beta-silicon nitride in P6₃/m, No. 176, C substitutional on Si, net spin 1 μB at charge -1 and 0 μB at charge -2 by r2SCAN + one-dimensional multiphonon theory with HSE06 coupling (remark: one charge is never the lowest (negative U); from an extrapolated curve; other routes probably dominate; such values missed their lab check badly, and real capture can be far faster) -> direct MPE hole capture cross section at 300 K (initial charge -2) 3.2e-16 cm²
wurtzite gallium(III) nitride in P6₃mc, No. 186, complex formed by an Al substitutional on Ga and a N-site vacancy, net spin 0 μB at charge +3 and 1 μB at charge +2 by HSE06 + one-dimensional multiphonon theory (remark: one charge is never the lowest (negative U); the pair isn't bound at some charges; other routes probably dominate; the repulsion is overstated; depends on where the coupling is taken; such values missed their lab check badly, and real capture can be far faster) -> direct MPE hole capture cross section at 300 K (initial charge +2) 8.6e-22 cm², direct MPE hole capture cross section at 150 K (initial charge +2) 3.9e-23 cm², direct MPE hole capture cross section at 450 K (initial charge +2) 3.4e-21 cm², hole capture coefficient C_p at 300 K by direct multiphonon capture, initial charge state +2 8.6e-15 cm³/s, activation energy of the hole capture cross section near 300 K for charge state +2 0.10 eV
diamond cubic Si in Fd-3m, Al on Si's site next to Pt on Si's site, net spin 1 μB at charge 0 and 0 μB at charge -1 by HSE06 + one-dimensional multiphonon theory (remark: the spin is unsure; from an extrapolated curve; other routes probably dominate; such values missed their lab check badly, and real capture can be far faster) -> direct multiphonon-emission cross section for conduction-band electron capture at 300 K, q = 0 6.8e-18 cm², direct multiphonon-emission cross section for conduction-band electron capture at 150 K, q = 0 2.1e-19 cm², direct multiphonon-emission cross section for conduction-band electron capture at 450 K, q = 0 3e-17 cm², electron capture coefficient C_n at 300 K by direct multiphonon capture, initial charge state 0 1.4e-10 cm³/s, activation energy of the electron capture cross-section near 300 K, charge state 0 0.11 eV
alpha-aluminum oxide in R3̄c, No. 167, complex formed by an Y substitutional on Al and an O-site vacancy, net spin 1 μB at charge +3 and 0 μB at charge +2 by HSE06 + one-dimensional multiphonon theory (remark: the repulsion is overstated; such values missed their lab check badly, and real capture can be far faster) -> direct MPE hole capture cross section at 300 K (initial charge +2) 6.4e-24 cm², direct MPE hole capture cross section at 450 K (initial charge +2) 1.7e-22 cm², hole capture coefficient C_p at 300 K by direct multiphonon capture, initial charge state +2 5.1e-17 cm³/s, activation energy of the hole capture cross section near 300 K for charge state +2 0.22 eV
monoclinic hafnia, complex formed by a Ta substitutional on Hf and a H interstitial defect, net spin 1 μB at charge +1 and 0 μB at charge 0, in a metastable form at charge +1 by HISS + one-dimensional multiphonon theory with HSE06 coupling (remark: one charge is never the lowest (negative U); a lower electronic state was found; one vibration describes it poorly; the host also self-traps holes; such values missed their lab check badly, and real capture can be far faster) -> direct MPE hole capture cross section at 300 K (initial charge 0) 4.7e-19 cm²
α-quartz SiO2 in P3221, F on O's site next to Sn on Si's site, net spin 1 μB at charge 0 and 0 μB at charge -1, in a metastable form at charge -1 by HSE06 + one-dimensional multiphonon theory (remark: it has rearranged away from the named sites; such values missed their lab check badly, and real capture can be far faster) -> direct multiphonon-emission cross section for conduction-band electron capture at 300 K, q = 0 1.5e-20 cm², direct multiphonon-emission cross section for conduction-band electron capture at 150 K, q = 0 5.2e-21 cm², direct multiphonon-emission cross section for conduction-band electron capture at 450 K, q = 0 4.5e-20 cm², electron capture coefficient C_n at 300 K by direct multiphonon capture, initial charge state 0 2.5e-13 cm³/s, activation energy of the electron capture cross-section near 300 K, charge state 0 0.06 eV
rutile titania, Au substitutional on Ti, net spin 1 μB at charge -2 and 0 μB at charge -3, in a metastable form at charge -2 by DD-r2SCAN + one-dimensional multiphonon theory with HSE06 coupling (remark: depends on the cell's size; a lower state was found; such values missed their lab check badly, and real capture can be far faster) -> direct multiphonon-emission cross section for conduction-band electron capture at 300 K, q = -2 5.9e-16 cm²
4H-silicon carbide, complex formed by a Mg substitutional on Si and Si on the C site, on the quasi-cubic site of C and the quasi-cubic site of Si, net spin 1 μB at charge -1 and 0 μB at charge -2 by r2SCAN + one-dimensional multiphonon theory with HSE06 coupling (remark: the pair isn't bound at some charges; depends on where the coupling is taken; such values missed their lab check badly, and real capture can be far faster) -> direct multiphonon-emission cross section for conduction-band electron capture at 300 K, q = -1 3.4e-19 cm²
IGZO in P2/m, No. 10, complex formed by a Hf substitutional on In and a W substitutional on In, with its cations ordered, on the In site with 6 O neighbours at a mean 2.19 Å and the In site with 6 O neighbours at a mean 2.19 Å, net spin 1 μB at charge +3 and 2 μB at charge +2, in a metastable form at charge +3 by r2SCAN + one-dimensional multiphonon theory with HSE06 coupling (remark: the pair isn't bound at some charges; from an extrapolated curve; other routes probably dominate; such values missed their lab check badly, and real capture can be far faster) -> direct multiphonon-emission cross section for conduction-band electron capture at 300 K, q = +3 1.6e-16 cm²
boron nitride in F4̄3m, No. 216, N-site vacancy, net spin 0 μB at charge +1 and 1 μB at charge 0 by HSE06 + one-dimensional multiphonon theory (remark: the carrier changes its orbital on the way; from an extrapolated curve; other routes probably dominate; such values missed their lab check badly, and real capture can be far faster) -> direct multiphonon-emission cross section for conduction-band electron capture at 300 K, q = +1 2.9e-16 cm², direct multiphonon-emission cross section for conduction-band electron capture at 150 K, q = +1 5.6e-16 cm², direct multiphonon-emission cross section for conduction-band electron capture at 450 K, q = +1 2e-16 cm², electron capture coefficient C_n at 300 K by direct multiphonon capture, initial charge state +1 5.2e-09 cm³/s, activation energy of the electron capture cross-section near 300 K, charge state +1 -0.02 eV
2H-aluminum nitride, Os substitutional on Al, net spin 1 μB at charge +2 and 0 μB at charge +1 by HISS + one-dimensional multiphonon theory with HSE06 coupling (remark: from an extrapolated curve; such values missed their lab check badly, and real capture can be far faster) -> direct MPE hole capture cross section at 300 K (initial charge +1) 7e-24 cm²
wurtzite ZnO in P63mc, As on O's site, net spin 1 μB at charge +4 and 0 μB at charge +3 by r2SCAN + one-dimensional multiphonon theory with HSE06 coupling (remark: it has rearranged away from the named sites; one charge is never the lowest (negative U); the same atoms are lower as another defect; an unsure charge correction; one charge would lose its carrier to a band; from an extrapolated curve; other routes probably dominate; such values missed their lab check badly, and real capture can be far faster) -> direct multiphonon-emission cross section for conduction-band electron capture at 300 K, q = +4 3.2e-16 cm²